First-principles data

According to DFT (PBEsol), a (100) film of ZrO2 (about 7 Å thick, with S for the outermost O) has a work function of 4.39 eV. Measurements on Ti (P63/mmc) find a work function of 4.2 eV (photoelectric emission). At the DFT (PBE) level, the (11-20) face of alpha-Ti in P6_3/mmc, no. 194 (film thickness 5.9 Å) shows a work function of 3.17 eV. As measured, HfC (Fm-3m) has a work function of 3.4 eV. According to DFT (PBEsol), the (001) face of rock-salt HfC in Fm-3m, no. 225 (film thickness 18.4 Å) has a work function of 4.16 eV. At the DFT (PBEsol) level, the (110) face of NaTl-type LiAl (film thickness 4.5 Å) shows a work function of 3.70 eV.